Calculated properties

clean (0001) facet of Ru, reaction [C4H9S]* + TiI4 → I* + [C4H9S]TiI3 at a full inhibitor layer of butanethiol (bound by BuSH → C4H9S* + ½ H2; 5.7 per nm²), 1.57 nm² cell
functional: r2SCAN+rVV10
remark: an inhibitor lifts off the surface, over an unknown barrier; includes a rearrangement of the surface
reacting Ti-S distance at the transition state: 2.25 Å
reacting Ti-I distance at the transition state: 3.46 Å
reacting I-Ru distance at the transition state: 3.18 Å